DFT results

crystal	symmetry	theory	lowest zone-center optical phonon frequency (negative if imaginary) [1/cm]
rhombohedral Zr4WSi5	R-3m, rhombohedral	PET-MAD-S 1.6 (machine-learned potential)	79.80